compound & symmetry & case & method & result \\
\hline
MoSnPbO$_{6}$ & P312, No. 149 & - & SevenNet-0 (machine-learned potential) & mean atomic volume 15.1 A^3/atom \\
SnPb$_{3}$Te$_{4}$ & P4/mmm, No. 123 & (001)-plane biaxial strain: +2.4%, cell clamped out of plane & AM05 & theoretical band gap 0.45 eV \\
cubic CdCsCl$_{3}$ & Pm$\bar{3}$m, No. 221 & - & PET-OMat-S (machine-learned potential) & longitudinal wave speed c$_{L}$ in a polycrystal 3.527 km s⁻¹; transverse sound velocity v$_{t}$ of the polycrystalline aggregate 1.923 km s⁻¹; Debye temperature from elastic wave velocities 204.8 K \\
SnCd$_{2}$GeO$_{6}$ & R3, No. 146 & fixed Zn$_{2}$SnGeO$_{6}$ cell & HSE06@PBE & theoretical min. direct gap 3.350 eV \\
SnSiO4 & P2 & - & MACE-MPA-0 (machine-learned potential) & mean atomic volume 17.8 A^3/atom \\
ScSb$_{2}$FeO$_{6}$ & R3m, No. 160 & - & DFT-PBE & maximum atom-resolved spin moment 3.893 μ_B \\
Mo$_{2}$Re$_{2}$TaP$_{5}$ & Amm2, No. 38 & - & DFT (LDA) & theoretical band gap 0.00 eV \\
PbSi$_{5}$Ge$_{6}$ & P3m1, No. 156 & - & DFT (r2SCAN) & mean atomic volume 22.7 A^3/atom \\